INa₂Ni₂O₄ in P2/m, metal: Na by r2SCAN => reduction limit against Na 2.53 V, capacity for Na of the first step of reduction 34 mAh/g, oxidation limit against Na 2.75 V, capacity for Na of the first step of oxidation 76 mAh/g